r2SCAN run on LiPtF6 (R-3) finished: cohesive energy with spin-orbit coupling = 3.42 eV/atom